DFT results

Task: estimate the r²SCAN result for Ba₃Ga₂Al₄ in C2/m, no. 12.
Answer: mean atomic volume 29.0 Å^3/atom

Task: estimate the r²SCAN result for TiIr₃Al₂ in P4/mmm, no. 123.
Answer: Ti 3d projected DOS at the Fermi level (states/eV per Ti atom) 0.77, Ir 5d projected DOS at the Fermi level (states/eV per Ir atom) 0.25 and Al 3p projected DOS at the Fermi level (states/eV per Al atom) 0.085

Q: What does r²SCAN give for AgCoCr₄Se₈ in F4̄3m, no. 216?
A: The shear modulus is 22.7 GPa, the elastic modulus is 61.8 GPa, the Poisson's ratio σ is 0.36, the ρ_calc is 5.68 g/cc, the modulus of hydrostatic compression is 73.7 GPa and the universal anisotropy factor A_U is 0.04.

Task: estimate the r2SCAN+rVV10 result for KTlZnBr₄ in P2₁/m, no. 11.
Answer: m*_DOS (electrons) 1.2 m₀, N_c at 300 K 3.2e+19 cm^-3, splitting between the lowest and second-lowest conduction bands 0.31 eV, hole effective mass m_h* 1.9 m₀, valence band DOS mass 3.0 m₀ and effective DOS N_v (T = 300 K) 1.3e+20 cm^-3